Calculated properties

Within r2SCAN meta-GGA, AgMg2GaS4 [I-42m] is found to have a Raman shift of the strongest line of 252 1/cm, an area percentage of the strongest Raman peak of 25, a Raman scattering efficiency of the most intense mode of 270 ×10⁻⁹ per cm per sr, a total Raman scattering efficiency of 1100 ×10⁻⁹ per cm per sr and an average electronic dielectric constant of 4.77.
Within r2SCAN meta-GGA, Ga4SnO8 [C2/m] is found to have a Raman shift of the strongest line of 323 1/cm, an area percentage of the strongest Raman peak of 19, a Raman scattering efficiency of the most intense mode of 28 ×10⁻⁹ per cm per sr, a total Raman scattering efficiency of 150 ×10⁻⁹ per cm per sr and an average electronic dielectric constant of 3.64.